compound & space group & system & functional & remark & isotropic ¹⁷⁵Lu hyperfine coupling a [MHz] & anisotropic ¹⁷⁵Lu hyperfine constant b (A∥ = a + 2b) [MHz] \\
\hline
monoclinic HfO2 & P2_1/c & substitutional Lu impurity at the Hf site, charge 0, spin 1/2, about C1 symmetry, nucleus: Lu with 7 O at 2.14 to 2.33 Å, part of the defect, 2.25 Å from the atom with the most spin & PBEsol on HSE06 geometries & a lower, rearranged state exists; the isotropic part lacks core polarization & -19.2 & 2.43 \\